DFT results

We ran HSE on BaAgC<sub>2</sub> (P4/mmm, tetragonal) (remark: doubtful: it includes the strain energy of another functional's geometry) and found that its enthalpy of formation is 1.8 eV/atom.
When Sc<sub>2</sub>GaN<sub>3</sub> (C2/m, monoclinic) is calculated with r2SCAN+D3(BJ)-ATM, the enthalpy of formation is -1.5 eV/atom.